compound & space group & functional & permittivity at 633 nm (ε1) & permittivity at 633 nm (ε2) \\
\hline
BaCu2GaAl2 & Cmcm & DFT (r2SCAN) & 2.0 & 28 \\